optB86b-vdW on r2SCAN geometries run on AlSc [Pm3̄m, cubic], Ti impurity, rich limits set by the pure elements or spontaneous vacancies, ignoring other compounds (remark: the same calculation in r2SCAN missed its lab check; this route is in doubt) finished: Sc-rich equilibrium activation enthalpy of diffusion via V_Sc, with its most stable site as the zero of energy = 3.69 eV, Sc-rich equilibrium activation enthalpy of diffusion via V_Al, with its most stable site as the zero of energy = 3.22 eV, Al-rich equilibrium activation enthalpy of diffusion via V_Sc, with its most stable site as the zero of energy = 1.75 eV, Al-rich equilibrium activation enthalpy of diffusion via V_Al, with its most stable site as the zero of energy = 5.09 eV